[PBEsol on r²SCAN geometries] VN (P-6m2, no. 187), Ga on the N site (remark: not checked against measurements): E_sol(Ga) vs. bulk Ga and N2 = 8.91 eV